1. monoclinic HfO2, (H_i–O_i) defect complex, total magnetization (μB): 1 for q = 0, 0 for q = -1: HISS (remark: one charge is never the lowest (negative U); such values missed their lab check) E_rel (q = 0, from the q = -1 geometry) 1.63 eV, Huang–Rhys factor in charge state 0, starting from the geometry of charge state -1 47, effective vibrational quantum ħΩ at charge 0 along the generalized coordinate Q between charge states 0 and -1 31 meV, E_rel (q = -1, from the q = 0 geometry) 1.85 eV, Huang–Rhys factor in charge state -1, starting from the geometry of charge state 0 53, effective vibrational quantum ħΩ at charge -1 along the generalized coordinate Q between charge states 0 and -1 32 meV
2. α-cristobalite SiO2(101) surface with 4.9 single silanol groups/nm², reaction B-O-H* + GaMe3 → B-O-GaMe2* + CH4 (next cycle's ligand exchange; following O-H* + BCl3 → O-BCl2* + HCl and then O-BCl2* + H2O → O-BCl(OH)* + HCl and then O-BCl(OH)* + H2O → O-B(OH)2* + HCl; the grafted B is bonded to one O of the surface), cell area 1.63 nm²: transition-state theory on HSE06-D3(BJ)//r2SCAN+rVV10 with a CCSD(T) cluster correction (remark: r2SCAN+rVV10 missed its lab check on barriers) log10 of the barrier-crossing rate in s⁻¹ per vacant site from the gas phase at 100 °C and 1 Torr -3.9, log10 of the barrier-crossing rate in s⁻¹ per vacant site from the gas phase at 200 °C and 1 Torr -3.1, log10 of the barrier-crossing rate in s⁻¹ per vacant site from the gas phase at 300 °C and 1 Torr -2.6, log10 of the barrier-crossing rate in s⁻¹ per vacant site from the gas phase at 400 °C and 1 Torr -2.1, log10(k/s⁻¹) from the adsorbed state at 100 °C -2.0, log10(k/s⁻¹) from the adsorbed state at 200 °C 1.1